First-principles data

PBEsol gives orthorhombic Ta2Nb3CN4 [#38] an E_f of -1.13 eV per atom.

r²SCAN+D3(BJ) predicts that trigonal SnPtS2Se2 [#156] (uniaxially strained by +2.4% along [1-100], zero transverse strain) has a strain energy of 5.741 meV/atom and a uniaxial stress σ (positive in tension) of 3.414 GPa.

PBEsol predicts that tetragonal MnFe2Ni3 [#123] ((001) in-plane biaxial strain of +1%) has a strain perpendicular to the (001) plane of -0.857 %.

PET-OMat-S (machine-learned potential) gives tetragonal CaSrAl7Ge [#99] a stiffness matrix element C44 of 11.58 GPa.